Computed values

At the DFT (r2SCAN) level, AlLiB14 in Imma, No. 74 shows a hole mass along the b-axis of 0.54 m_e, a hole effective mass along [001] of 1.1 m_e and an effective hole mass parallel to a of 1.1 m_e.